Relaxed structures from a DFT study of an ordered monolayer of the alcohol C4H10O (R-OH → RO* + H*, R = butyl, H* on a surface anion) on bare tetragonal SrTiO3(001), SrO-ended

They can include metastable forms, forms that only their symmetry keeps from distorting, and reference structures, such as a clean host or a free molecule. Many lattices were held, and may come from another functional. Learned potentials proposed many of the starting structures, and made any amorphous part.

A slab (12 C, 30 H, 31 O, 12 Sr and 8 Ti atoms), relaxed in rev-vdW-DF2 with the first 20 atoms held:
93
Lattice="5.5023 0 0 0 11.0046 0 0 0 36" pbc="T T F"
O 5.495 0.001 1
O 2.754 2.752 1
O 5.495 5.503 1
O 2.754 8.255 1
Sr 2.751 0.003 1.193
Sr 5.499 2.754 1.193
Sr 2.751 5.505 1.193
Sr 5.499 8.256 1.193
Ti 5.501 0.002 2.918
O 1.31 1.441 2.95
Ti 2.749 2.753 2.918
Ti 5.501 5.505 2.918
O 1.31 6.943 2.95
Ti 2.749 8.256 2.918
O 4.061 1.313 2.957
O 4.188 4.064 2.957
O 1.437 4.192 2.951
O 4.061 6.816 2.957
O 4.188 9.567 2.957
O 1.437 9.694 2.951
Sr 2.747 0.003 4.938
O 5.476 5.494 4.928
O 2.77 8.244 4.931
O 5.468 0.057 4.951
O 2.827 2.729 4.987
Sr 5.461 2.786 4.981
Sr 2.74 5.508 5.01
Sr 5.494 8.213 4.967
O 1.567 1.188 6.831
O 1.209 3.971 6.836
Ti 2.749 8.299 6.843
O 1.264 9.473 6.847
Ti 0.005 0.048 6.89
Ti 2.653 2.79 6.92
O 4.241 7.003 6.899
O 4.018 9.781 6.859
Ti 5.465 5.517 7.02
O 1.521 6.792 6.958
O 3.932 4.227 7.077
O 4.313 1.502 7.183
Sr 2.777 0.06 8.837
O 0.075 5.511 8.834
Sr 0.018 8.217 8.805
O 3.015 8.449 8.942
O 0.29 10.715 8.903
O 2.308 2.604 8.966
Sr 2.665 5.689 9.024
Sr 5.269 2.981 9.107
H 5.269 0.238 9.64
H 2.735 3.064 9.778
H 2.456 8.151 9.784
O 4.423 0.995 10.543
O 3.52 4.109 10.633
O 1.511 7.456 10.632
H 0.451 0.338 11.805
C 4.883 0.664 11.836
H 4.16 9.623 11.919
C 3.555 4.039 12.038
C 1.648 7.55 12.032
H 2.589 2.117 12.141
H 2.678 7.258 12.348
H 1.487 3.495 12.356
H 4.555 3.689 12.393
H 0.754 5.626 12.377
H 1.512 8.602 12.377
H 4.864 1.558 12.494
H 3.425 5.051 12.486
H 5.124 6.978 12.497
C 4.067 10.561 12.506
H 2.995 10.845 12.474
C 2.492 3.108 12.624
C 0.649 6.657 12.763
H 0.052 10.001 13.969
C 4.494 10.318 13.956
C 2.605 2.97 14.144
H 3.668 8.309 14.175
H 1.716 0.985 14.3
C 0.827 6.67 14.282
H 3.631 2.642 14.398
H 4.456 0.273 14.503
H 0.563 2.313 14.539
H 1.864 6.369 14.525
H 2.482 3.964 14.613
C 1.597 1.989 14.739
H 5.467 4.707 14.686
H 0.717 7.704 14.657
C 3.639 9.284 14.685
H 2.584 9.603 14.729
H 4.306 6.044 14.811
C 5.35 5.753 15.013
H 3.986 9.131 15.72
H 1.714 1.894 15.831
H 5.501 5.784 16.104

A slab (12 C, 30 H, 31 O, 12 Sr and 8 Ti atoms), relaxed in rev-vdW-DF2 with the first 20 atoms held:
93
Lattice="5.5023 0 0 0 11.0046 0 0 0 36" pbc="T T F"
O 5.495 0.001 1
O 2.754 2.752 1
O 5.495 5.503 1
O 2.754 8.255 1
Sr 2.751 0.003 1.193
Sr 5.499 2.754 1.193
Sr 2.751 5.505 1.193
Sr 5.499 8.256 1.193
Ti 5.501 0.002 2.918
O 1.31 1.441 2.95
Ti 2.749 2.753 2.918
Ti 5.501 5.505 2.918
O 1.31 6.943 2.95
Ti 2.749 8.256 2.918
O 4.061 1.313 2.957
O 4.188 4.064 2.957
O 1.437 4.192 2.951
O 4.061 6.816 2.957
O 4.188 9.567 2.957
O 1.437 9.694 2.951
O 2.772 2.739 4.892
O 5.482 10.994 4.919
Sr 2.76 0.052 4.986
Sr 5.484 2.687 4.99
Sr 2.73 5.45 4.951
O 5.475 5.652 4.977
O 2.795 8.147 4.999
Sr 5.496 8.313 4.975
O 1.295 4.106 6.785
O 4.037 4.247 6.826
O 1.341 9.55 6.845
O 1.46 1.303 6.868
O 4.202 1.44 6.948
Ti 5.479 5.466 6.871
Ti 2.741 8.257 6.883
Ti 0.01 0.03 6.99
Ti 2.722 2.756 6.959
O 4.077 9.66 6.952
O 1.412 6.839 7.097
O 4.162 6.932 7.22
O 2.735 2.873 8.773
Sr 2.692 5.371 8.795
Sr 0.014 8.392 8.79
Sr 2.765 0.121 8.886
O 0.112 10.954 8.855
O 0.142 5.127 9.014
O 2.556 8.58 9.105
Sr 5.359 2.561 9.179
H 5.162 5.756 9.633
H 3.028 8 9.766
O 4.133 6.809 10.398
O 3.697 1.404 10.854
H 2.337 2.247 11.141
O 1.409 2.702 11.214
H 1.049 7.454 11.477
H 3.908 10.477 11.652
C 4.209 0.54 11.843
H 5.324 0.532 11.823
C 4.519 6.748 11.757
H 5.35 8.743 11.774
H 4.846 5.717 12.029
C 0.153 7.72 12.08
H 3.658 6.974 12.421
C 1.13 3.097 12.555
H 0.1 3.498 12.566
H 1.93 5.112 12.563
H 3.135 3.832 12.768
C 2.118 4.144 13.067
H 1.138 2.219 13.232
H 2.643 0.765 13.308
C 3.739 0.905 13.254
H 2.577 8.484 13.285
H 3.928 1.982 13.409
H 1.374 9.76 13.543
C 0.543 7.748 13.558
C 1.665 8.742 13.847
H 0.844 6.734 13.876
H 5.155 8.002 14.162
H 4.283 10.04 14.199
C 4.405 0.118 14.379
H 5.493 0.313 14.366
C 2.065 4.306 14.587
H 3.046 6.258 14.707
H 1.065 4.666 14.893
H 4.149 4.875 14.86
H 1.924 8.771 14.918
H 2.182 3.309 15.051
C 3.144 5.245 15.127
H 2.759 0.274 15.803
C 3.843 0.475 15.755
H 3.991 1.546 15.974
H 3.097 5.329 16.224
H 4.328 10.903 16.558

A slab (12 C, 30 H, 31 O, 12 Sr and 8 Ti atoms), relaxed in rev-vdW-DF2 with the first 20 atoms held:
93
Lattice="5.5023 0 0 0 11.0046 0 0 0 36" pbc="T T F"
O 5.495 0.001 1
O 2.754 2.752 1
O 5.495 5.503 1
O 2.754 8.255 1
Sr 2.751 0.003 1.193
Sr 5.499 2.754 1.193
Sr 2.751 5.505 1.193
Sr 5.499 8.256 1.193
Ti 5.501 0.002 2.918
O 1.31 1.441 2.95
Ti 2.749 2.753 2.918
Ti 5.501 5.505 2.918
O 1.31 6.943 2.95
Ti 2.749 8.256 2.918
O 4.061 1.313 2.957
O 4.188 4.064 2.957
O 1.437 4.192 2.951
O 4.061 6.816 2.957
O 4.188 9.567 2.957
O 1.437 9.694 2.951
O 2.741 2.764 4.902
O 0.007 10.982 4.912
Sr 2.75 0.058 4.984
Sr 5.501 2.696 4.979
Sr 2.73 5.444 4.956
O 5.487 5.618 4.978
O 2.781 8.158 4.992
Sr 5.494 8.313 4.976
O 4.19 1.437 6.849
O 1.445 1.307 6.914
O 1.276 4.068 6.868
O 4.041 4.252 6.856
Ti 5.494 5.49 6.873
Ti 2.737 8.256 6.877
O 1.324 9.542 6.89
O 4.063 9.652 6.912
Ti 5.491 0.017 6.98
Ti 2.753 2.745 6.973
O 1.446 6.81 7.034
O 4.191 6.946 7.206
O 2.831 2.816 8.812
Sr 2.723 5.384 8.799
O 5.466 10.978 8.835
Sr 2.727 0.079 8.884
Sr 0.016 2.678 8.935
Sr 5.485 8.39 8.855
O 0.189 5.235 9.008
O 2.541 8.523 9.078
H 5.167 5.811 9.645
H 2.971 7.973 9.791
O 4.089 6.792 10.438
O 2.285 0.657 11.211
O 0.62 2.474 11.24
H 4.914 0.026 11.261
H 1.515 1.457 11.285
H 3.806 9.677 11.621
H 3.993 5.144 11.733
C 4.225 6.238 11.745
H 0.905 4.456 11.82
C 4.263 10.598 12.042
H 5.287 6.302 12.072
H 1.335 9.615 12.08
H 2.237 3.348 12.22
C 1.123 3.416 12.157
C 3.138 0.569 12.349
H 0.244 8.273 12.52
H 3.567 1.56 12.595
H 2.298 6.618 12.664
H 3.4 8.002 12.656
C 3.356 6.911 12.804
C 0.693 9.212 12.882
H 2.565 0.222 13.234
C 5.116 10.225 13.249
H 4.949 3.384 13.514
C 0.541 3.221 13.559
H 0.083 0.134 13.656
H 1.333 8.96 13.74
H 0.685 2.162 13.845
H 4.473 9.821 14.055
C 3.821 6.566 14.222
H 1.072 5.177 14.298
H 4.88 6.865 14.326
H 3.802 5.47 14.354
C 1.17 4.124 14.615
H 2.255 3.917 14.663
H 1.937 6.967 15.262
C 3.005 7.233 15.328
H 3.078 8.331 15.268
C 0.558 3.946 16.004
H 4.98 4.164 15.992
H 3.364 6.929 16.325
H 0.682 2.909 16.357
H 1.028 4.613 16.745

A slab (4 C, 10 H, 15 O, 6 Sr and 4 Ti atoms), relaxed in rev-vdW-DF2 with the first 10 atoms held:
39
Lattice="5.5023 0 0 0 5.5023 0 0 0 36" pbc="T T F"
O 5.495 0.001 1
O 2.754 2.752 1
Sr 2.751 0.003 1.193
Sr 5.499 2.754 1.193
Ti 5.501 0.002 2.918
O 1.31 1.441 2.95
Ti 2.749 2.753 2.918
O 4.061 1.313 2.957
O 4.188 4.064 2.957
O 1.437 4.192 2.951
O 2.703 2.697 4.93
Sr 2.732 0.015 4.965
O 0.064 0.058 4.955
Sr 5.501 2.746 4.968
O 4.046 4.23 6.768
Ti 5.482 5.472 6.848
O 4.222 1.448 6.945
O 1.276 4.05 6.94
Ti 2.769 2.756 7.015
O 1.433 1.276 7.093
Sr 0.043 2.704 8.829
O 2.905 2.909 8.845
Sr 2.733 0.004 8.861
O 5.236 5.228 8.987
H 0.191 0.185 9.776
O 1.145 1.114 10.532
H 4.334 2.561 11.248
H 1.201 3.626 11.431
H 4.609 5.073 11.624
C 1.364 1.512 11.865
H 2.449 1.528 12.092
C 0.792 2.903 12.169
C 4.767 2.971 12.183
H 3.129 4.413 12.379
C 4.229 4.386 12.399
H 0.913 0.787 12.583
H 4.393 2.301 12.979
H 1.169 3.241 13.154
H 4.554 4.788 13.373

A slab (4 C, 10 H, 15 O, 6 Sr and 4 Ti atoms), relaxed in rev-vdW-DF2 with the first 10 atoms held:
39
Lattice="5.5023 0 0 0 5.5023 0 0 0 36" pbc="T T F"
O 5.495 0.001 1
O 2.754 2.752 1
Sr 2.751 0.003 1.193
Sr 5.499 2.754 1.193
Ti 5.501 0.002 2.918
O 1.31 1.441 2.95
Ti 2.749 2.753 2.918
O 4.061 1.313 2.957
O 4.188 4.064 2.957
O 1.437 4.192 2.951
O 0.034 5.448 4.93
Sr 0.014 2.771 4.961
O 2.69 2.806 4.955
Sr 2.749 5.498 4.962
O 4.247 1.524 6.784
O 1.513 1.251 6.92
Ti 2.753 2.72 6.852
Ti 5.465 0.009 7.011
O 3.983 4.241 6.953
O 1.274 3.986 7.092
O 5.37 0.165 8.843
Sr 2.669 5.457 8.825
Sr 5.481 2.752 8.882
O 2.987 2.486 8.984
H 2.46 2.96 9.741
O 1.536 3.79 10.587
H 3.927 4.852 11.18
H 2.638 0.534 11.574
C 2.068 3.97 11.879
C 3.119 5.089 11.907
H 2.543 3.034 12.257
H 0.09 0.718 12.389
H 1.264 4.215 12.608
H 4.376 1.914 12.891
C 4.842 0.953 13.164
C 3.793 5.344 13.256
H 4.269 4.409 13.604
H 3.027 0.103 14.009
H 5.374 1.098 14.118

A slab (4 C, 10 H, 15 O, 6 Sr and 4 Ti atoms), relaxed in rev-vdW-DF2 with the first 10 atoms held:
39
Lattice="5.5023 0 0 0 5.5023 0 0 0 36" pbc="T T F"
O 5.495 0.001 1
O 2.754 2.752 1
Sr 2.751 0.003 1.193
Sr 5.499 2.754 1.193
Ti 5.501 0.002 2.918
O 1.31 1.441 2.95
Ti 2.749 2.753 2.918
O 4.061 1.313 2.957
O 4.188 4.064 2.957
O 1.437 4.192 2.951
O 2.691 2.79 4.929
Sr 2.744 0.001 4.964
Sr 0.015 2.77 4.964
O 0.054 5.443 4.954
Ti 5.47 0.013 6.849
O 4.248 1.476 6.775
O 1.467 1.251 6.944
O 4.018 4.249 6.927
Ti 2.754 2.725 7.01
O 1.246 4.042 7.089
O 2.909 2.607 8.84
Sr 2.7 5.445 8.814
Sr 5.5 2.751 8.879
O 5.238 0.25 8.989
H 0.2 5.26 9.767
O 1.055 4.292 10.573
H 2.227 1.049 11.33
H 3.458 5.247 11.417
C 2.556 0.163 11.917
C 1.438 4.61 11.89
H 1.794 3.703 12.428
H 0.577 4.994 12.485
H 3.711 2.605 12.628
H 4.968 1.348 12.693
C 4.07 1.735 13.204
C 2.985 0.658 13.299
H 2.104 1.061 13.832
H 3.351 5.307 13.899
H 4.381 2.095 14.198
